Calculated properties

According to transition-state theory on HSE06-D3(BJ)//r²SCAN+rVV10, (cyclopentadienyl)tris(dimethylamido)hafnium adsorbed on dehydrated a-SiO$_2$ (1.4 free OH nm⁻², strained and exposed Si) (supercell area of 1.45 nm²) (remark: not checked against measurements; one patch of a glass that a learned potential made; the adsorbed molecule has a nearly broken bond; the slab has a lower form) has an activation energy of non-dissociative desorption at 250 °C (Arrhenius) of 3.39 eV, a log10 of the molecular desorption rate constant in s⁻¹ at 150 °C of -17.2, a log10 of the molecular desorption rate constant in s⁻¹ at 250 °C of -9.4, a log10 of the molecular desorption rate constant in s⁻¹ at 350 °C of -4.2 and a log10 of the molecular desorption rate constant in s⁻¹ at 450 °C of -0.4.